TiTaN2 [I41/amd], interstitial H, under 1 bar of H2, if no compound forms
functional: r2SCAN
remark: not checked against measurements; the real crystal is probably full of vacancies, unlike this ideal one
log₁₀ solubility of H (H/host atomic ratio) at 100 °C: -30.9
log₁₀ solubility of H (H/host atomic ratio) at 400 °C: -18.8
log₁₀ solubility of H (H/host atomic ratio) at 800 °C: -13.2